Within PW91, ZrNbCN [P3m1, no. 156] is found to have a DOS near EF (about ±0.2 eV) of 0.197 states/eV per atom and a mean magnitude of the group velocity on the Fermi surface of 4.790 10⁵ m/s. Within DFT (LDA), BaZn2Si2 [I4/mmm, no. 139] (in the BaMg2Si2 lattice) is found to have a DOS near EF (about ±0.2 eV) of 0.229 states/eV per atom.